Li6Sr3Ta2O11 in Pmma was studied in r²SCAN, where its average self-force constant of Li equals 73 N/m, its average self-force constant of Sr equals 142 N/m, its average self-force constant of Ta equals 581 N/m and its average self-force constant of O equals 191 N/m.
Within r²SCAN, KYbSiS4 in P21 (at 600 K) is found to have an intragranular κ_lat along the a axis (grain size 100 nm) of 0.68 W/mK, a lattice thermal conductivity κL of an individual 100 nm crystallite along the b axis of 0.56 W/mK and a c-axis κph within one 100 nm crystallite of 0.31 W/mK.
bütschliite K2Ca(CO3)2 was studied in r²SCAN, where its calculated smallest direct gap equals 5.14 eV.
trirutile Al2TeO6 was studied in r²SCAN, where its average self-force constant of Al equals 309 N/m, its average self-force constant of Te equals 802 N/m and its average self-force constant of O equals 298 N/m.
Within r2SCAN+rVV10, K2CaThSe4 in P2/m (at 600 K) is found to have a median vg (heat carriers, highest-κ direction) of 1.4 km s⁻¹ and a median relaxation time τ of the heat carriers in the direction of maximum thermal conductivity of 5.3 ps.
Within HSE06+SOC, electrons in Mg4P6N12Se in I-43m is found to have a Seebeck coefficient (1e+18 cm⁻³ doping, 600 K) of -490 μV/K, a Seebeck coefficient (1e+19 cm⁻³ doping, 600 K) of -294 μV/K and a Seebeck coefficient (1e+20 cm⁻³ doping, 600 K) of -122 μV/K.
Within r²SCAN, Lu6WO12 in R-3 is found to have a valence-band Fröhlich constant of 4.88, a hole polaron binding energy of 347 meV and a mean LO phonon frequency ωLO of 66 meV.
Within r²SCAN, CuPSe in Pnma is found to have an RMS atomic displacement (Cu, a axis, 298 K) of 0.100 Å, a square root of the b-axis mean-square displacement of Cu at 298 K of 0.123 Å, a r.m.s. amplitude of thermal vibration of Cu along the c-axis at T = 298 K of 0.106 Å, an RMS atomic displacement (P, a axis, 298 K) of 0.084 Å, a square root of the b-axis mean-square displacement of P at 298 K of 0.095 Å and a r.m.s. amplitude of thermal vibration of P along the c-axis at T = 298 K of 0.090 Å.
ScAlCO in P63mc was studied in r²SCAN, where its mean static relative permittivity εs equals 18.6, its average polar phonon energy equals 83 meV and its average phonon energy equals 53 meV.
Cs2Cd(SeO3)2 in R-3m was studied in r²SCAN, where its energy above hull (E_hull) equals 0.0 meV atom⁻¹, its atomisation energy per atom equals 3.63 eV per atom and its density ρ equals 5.09 g/cc.
Within r²SCAN, Cu5O2(AsO4)2 in P-1 (at 300 K) is found to have a lattice contribution to the thermal conductivity parallel to a of 3.0 W/mK, a lattice thermal conductivity κl in the b direction of 2.3 W/mK and a lattice thermal conductivity along the c axis of 2.2 W/mK.
Within r²SCAN, MgIn3 in Pm-3m is found to have a phonon energy at which the cumulative resistivity at 77 K reaches 50% of its total of 6.8 meV.